{"compound": "columbite-type zinc metavanadate", "method": "AMSET without the carriers' screening of phonons (r2SCAN's bands fitted to HSE06's, with spin-orbit coupling)", "AMSET-calculated electron mobility μ_e at 900 K [cm2/V·s]": 0.0, "n-type PF_max at 900 K calculated with AMSET [μW/(cm K²)]": 1.2, "Seebeck coefficient calculated with AMSET at 900 K and an electron concentration of 10¹⁹ cm⁻³ [uV/K]": -622, "peak dimensionless figure of merit for electron carriers at 900 K with an assumed phonon thermal conductivity κ_ph": 0.11, "AMSET electron mobility along the second-best axis at 900 K [cm2/V·s]": 0.0, "Fröhlich scattering rate for electrons in the pristine material at 900 K [per ps]": 816.5}
{"compound": "Ho4Rh7Ge6", "space_group": "Im-3m", "method": "r2SCAN meta-GGA", "ΔH_f [eV per atom]": -1.03}
{"compound": "Cu2BeGeS4", "space_group": "I-4", "system": "(213) surface", "method": "r2SCAN meta-GGA", "remark": "may be polar", "surface energy γ [J m-2]": 0.65}
{"compound": "Ti5Re4Al", "space_group": "P4/m", "system": "spin-orbit: if heavy", "method": "the Boltzmann equation for a metal (on r2SCAN's electron-phonon coupling, with PBEsol's spin-orbit correction)", "ρ_ph(300 K) [micro-ohm cm]": 39.48, "ρ_ph(300 K) along the best-conducting direction (r2SCAN, SOC-corrected where applicable) [micro-ohm cm]": 21.04, "resistivity anisotropy ρ_max/ρ_min (r2SCAN, with any spin-orbit correction)": 3.34, "r2SCAN electron mean free path at room temperature, including any spin-orbit correction [nm]": 4.1, "Drude relaxation time at room temperature (r2SCAN, with any spin-orbit correction) [fs]": 11.4, "ρ(300 K) for 8 nm × 8 nm wire (r2SCAN, SOC-corrected where applicable) [micro-ohm cm]": 27.8}
{"compound": "CaIn2O4 (calcium indium oxide)", "space_group": "Pnma", "method": "r2SCANh", "static relative permittivity": 18.4}
{"compound": "Sc4TiN5", "space_group": "I4/mmm", "method": "isotropic Eliashberg theory in r2SCAN", "superconducting T_c within the isotropic approximation to Eliashberg theory [K]": 0.6}
{"compound": "RhSbTe", "space_group": "P213", "method": "r2SCAN meta-GGA", "bulk modulus B_0 [GPa]": 113}
{"compound": "fluorite cadmium difluoride", "space_group": "Fm-3m", "method": "r2SCAN meta-GGA", "shear modulus G [GPa]": 35, "E [GPa]": 94, "experimental value": "shear modulus = 33 GPa"}
{"compound": "Ga2GeO5", "space_group": "P21/c", "method": "r2SCAN+rVV10", "volume [A^3/atom]": 12.1}
{"compound": "ZnInAsSe", "space_group": "R3m", "system": "(11-20) face", "method": "r2SCAN+rVV10", "surface energy γ [J m-2]": 0.57}
{"compound": "Fe-langasite Ba3Fe3SbSi2O14", "method": "r2SCAN+U", "ΔH_f [eV per atom]": -2.60}
{"compound": "FeAg", "space_group": "P4/mmm", "method": "r2SCAN meta-GGA", "shear modulus G [GPa]": 47, "E [GPa]": 125}
{"compound": "TiSnO4", "space_group": "Cmmm", "method": "DD-r2SCANH with spin-orbit coupling", "energy by which the lowest direct gap exceeds the band gap with the DD-r2SCANH functional [eV]": 0.00}
{"compound": "BiInTe2", "space_group": "R-3m", "method": "HSE06 hybrid DFT", "Λ_50 at room temperature (phonon BTE, HSE06) [nm]": 5.7, "four-phonon scattering fraction for heat-carrying phonons at room temperature (BTE, HSE06) [%]": 18.6}
{"compound": "Mg4Mo2O9", "space_group": "C2/c", "method": "r2SCAN+U", "maximum on-site magnetic moment [μB]": 0.49, "saturation magnetization [T]": 0.15, "E(lowest non-FM order) − E(FM) [meV per magnetic atom]": 1}
{"compound": "BaAg2SiS4", "space_group": "I222", "method": "r2SCAN meta-GGA", "ΔH_f [eV per atom]": -1.07}
{"compound": "Li3Ti4O8", "space_group": "R-3m", "method": "r2SCAN meta-GGA", "maximum on-site magnetic moment [μB]": 0.54, "saturation magnetization [T]": 0.00, "magnitude of the spin polarization at the Fermi level [%]": 0.00, "E(lowest non-FM order) − E(FM) [meV per magnetic atom]": -14}
{"compound": "AgCdAlTe3", "space_group": "I-42d", "system": "(106) face", "method": "r2SCAN meta-GGA", "surface energy γ [J m-2]": 0.35}
{"compound": "cuprostibite (dicopper antimonide)", "system": "(001) face", "method": "r2SCAN+rVV10", "vacuum work function [eV]": 4.62}
{"compound": "HgTe", "space_group": "F-43m", "system": "(211) surface", "method": "r2SCAN meta-GGA", "surface energy γ [J m-2]": 0.19}
{"compound": "Ca2CdN2", "space_group": "I4/mmm", "method": "r2SCAN meta-GGA", "net magnetic moment μ [Bohr magnetons per atom]": 0.00}
{"compound": "BaZnOS (barium zinc oxysulfide)", "space_group": "Cmcm", "system": "gap: HSE06, wavelength: 589, thickness: 500", "method": "r2SCAN with independent particles and HSE06's gap, where absorption reaches 1 per μm", "remark": "by direct transitions alone, 0.63 eV above the indirect gap", "photon energy at which the absorption coefficient reaches 1 μm⁻¹ [eV]": 4.04}
{"compound": "BeFe2O4 (beryllium ferrite)", "space_group": "Pnma", "system": "(121) face", "method": "r2SCAN+U", "surface energy γ [J m-2]": 1.41}
{"compound": "Ga4SnSb2Se", "space_group": "I-42m", "method": "G0W0 with spin-orbit coupling", "calculated band gap [eV]": 0.48}